Formula; Space group; Case; Method; Remark; ¹⁷⁷Hf isotropic hyperfine parameter a_iso [MHz]; ¹⁷⁷Hf anisotropic hyperfine parameter b (A∥ = a + 2b) [MHz]
monoclinic HfO₂; P2₁/c; S-Sr pair (S_O–Sr_Hf), charge +1, spin 1/2, on the O site with 3 Hf at a mean 2.08 Å, about C1 symmetry, nucleus: Hf with 7 O at 2.09 to 2.25 Å and 1 S at 2.57 Å, 2.57 Å from the atom with the most spin; DD-PBE0 on HSE06 geometries; "this charge is never the stable one; the isotropic part lacks core polarization"; -6.22; 0.41